Simulation summary

| Crystal | Space group | Functional | Remark | Result |
|---|---|---|---|---|
| CoCrI4 | Pc | r2SCAN+U+rVV10 | the magnetic order is undecided | largest atomic moment 3.73 μB; magnetisation 0.06 T; lead of parallel spins over the best other order -10 meV per magnetic atom |
| Hf2NiAsP | P63/mmc | r2SCAN meta-GGA | - | volume 16.2 Å³ per atom |
| tetragonal MgFe2As2 | P-4m2 | r2SCAN meta-GGA | - | density 4.77 g/cm³; energy above competing phases 97 meV/atom; cohesive energy 3.58 eV/atom |
| tetragonal CaBe2Si2 | I4/mmm | r2SCAN meta-GGA | - | energy of formation -0.26 eV per atom |